When N at the C position (site 3 of 4) in TaSi₃C₄ (P3m1, no. 156) (on 1 of 16 sublattice sites) is calculated with optB88-vdW (remark: doubtful: the average over energy may be far from the value at the Fermi level itself, and can even change the other way), the near-Fermi-level density of states (DOS, window half-width ≈ 0.4 eV) is 0.328 states/eV per atom.

When Sc3Cu4Sn2 (P31m) is calculated with DFT (PBEsol), the near-Fermi-level density of states (DOS, window half-width ≈ 0.4 eV) is 0.586 states/eV per atom.